First-principles data

formula	symmetry	functional	result
AgMo6Se4S4	P1	DFT-r2SCAN	resistivity times mean free path along worst axis 65.7 ×10⁻¹⁶ Ω m²
tetragonal MnPd3Ga2	P4/mmm, no. 123	DFT-r2SCAN	resistivity times mean free path along worst axis 28.9 ×10⁻¹⁶ Ω m²
tetragonal Y2Ru5SiB2	P4/mbm, no. 127	DFT-r2SCAN	resistivity times mean free path along worst axis 17.9 ×10⁻¹⁶ Ω m²
orthorhombic Y3C	Immm, no. 71	r2SCAN+rVV10	resistivity times mean free path along worst axis 64.7 ×10⁻¹⁶ Ω m²
tetragonal Ni7InGe2	I4/mmm, no. 139	DFT-r2SCAN	resistivity times mean free path along worst axis 18.6 ×10⁻¹⁶ Ω m²
orthorhombic YWN2	Pnma, no. 62	DFT-r2SCAN	resistivity times mean free path along worst axis 115 ×10⁻¹⁶ Ω m²
monoclinic Y5Ru3	C2/m, no. 12	DFT-r2SCAN	resistivity times mean free path along worst axis 53.5 ×10⁻¹⁶ Ω m²
tetragonal Nb6NiCu	I4/mmm, no. 139	DFT-r2SCAN	resistivity times mean free path along worst axis 15.3 ×10⁻¹⁶ Ω m²
tetragonal La2YPd4Sn3	P-4m2, no. 115	DFT-r2SCAN	resistivity times mean free path along worst axis 46.3 ×10⁻¹⁶ Ω m²
orthorhombic ZrV5Mo6	Immm, no. 71	DFT-r2SCAN	resistivity times mean free path along worst axis 9.68 ×10⁻¹⁶ Ω m²
orthorhombic LaAuZn4	Cmcm, no. 63	DFT-r2SCAN	resistivity times mean free path along worst axis 19.1 ×10⁻¹⁶ Ω m²
orthorhombic MgPdGa	Pnma, no. 62	DFT-r2SCAN	resistivity times mean free path along worst axis 23.4 ×10⁻¹⁶ Ω m²
monoclinic Mn2PtAu6	C2/m, no. 12	DFT-r2SCAN	resistivity times mean free path along worst axis 21.5 ×10⁻¹⁶ Ω m²
orthorhombic CrNiIr2	Pmmm, no. 47	DFT-r2SCAN	resistivity times mean free path along worst axis 8.62 ×10⁻¹⁶ Ω m²; spin polarisation of current -3 %
rhombohedral RhS2Br12	R-3m, no. 166	r2SCAN+rVV10	resistivity times mean free path along worst axis 88.2 ×10⁻¹⁶ Ω m²
orthorhombic ZrTi4In	Cmmm, no. 65	DFT-r2SCAN	resistivity times mean free path along worst axis 35.2 ×10⁻¹⁶ Ω m²
trigonal Sc3GaCN	P-3m1, no. 164	DFT-r2SCAN	resistivity times mean free path along worst axis 445 ×10⁻¹⁶ Ω m²; spin polarisation of current 4 %
monoclinic ZrPdZn11	C2/m, no. 12	DFT-r2SCAN	resistivity times mean free path along worst axis 19.1 ×10⁻¹⁶ Ω m²
tetragonal W2CrMn5B2	P4/mbm, no. 127	DFT-r2SCAN	resistivity times mean free path along worst axis 33.0 ×10⁻¹⁶ Ω m²
tetragonal FeNiIrZn	I-4m2, no. 119	DFT-r2SCAN	resistivity times mean free path along worst axis 21.8 ×10⁻¹⁶ Ω m²; spin polarisation of current 56 %
trigonal BaCaPt2Sn2	P-3m1, no. 164	DFT-r2SCAN	resistivity times mean free path along worst axis 64.6 ×10⁻¹⁶ Ω m²
Tm6FeSb2	P-62m	r2SCAN+rVV10	resistivity times mean free path along worst axis 38.3 ×10⁻¹⁶ Ω m²; spin polarisation of current 40 %
monoclinic La4Pt2Ag5	P2/m, no. 10	DFT-r2SCAN	resistivity times mean free path along worst axis 27.3 ×10⁻¹⁶ Ω m²
monoclinic Ru2Ir3	P21/m, no. 11	DFT-r2SCAN	resistivity times mean free path along worst axis 6.52 ×10⁻¹⁶ Ω m²